DFT results

harmonic transition-state theory on rev-vdW-DF2 run on elementary step CH3NHCCH2* + * → CH2CNHCH2* + H* on Ni(111) (remark: this method missed its lab check on barriers) finished: log10 of the forward rate constant in s⁻¹ (200 °C) = 5.5, log10 of the forward rate constant in s⁻¹ (300 °C) = 6.8, log10 of the forward rate constant in s⁻¹ (400 °C) = 7.7, log10 of the backward rate constant in s⁻¹ (300 °C, per site at unit coverages) = 6.1
harmonic transition-state theory on RPBE//rev-vdW-DF2 run on the reaction CH2OH* → CH2* + OH* on Mo(110) finished: log10 of the forward rate constant in s⁻¹ (200 °C) = 10.0, log10 of the forward rate constant in s⁻¹ (300 °C) = 10.5, log10 of the forward rate constant in s⁻¹ (400 °C) = 10.9, log10 of the backward rate constant in s⁻¹ (300 °C, per site at unit coverages) = -4.1